Calculated properties

Crystal  Symmetry  Method  Remark  Result
CuAl5  P-3m1  HSE  -  atomic volume 15.5 Å3/atom
K2LaBiTe4  #10  mTASK  doubtful  directional harmonic mean hole mass ⟨1/mh*⟩⁻¹ 0.764 m_e
TaNbWRu  #99  SevenNet-0 (machine-learned potential)  without LO-TO splitting  highest-frequency Γ mode without LO–TO splitting 187 cm-1
SiCl4 (tetrachlorosilane)  #121  mTASK  -  theoretical direct band gap 8.619 eV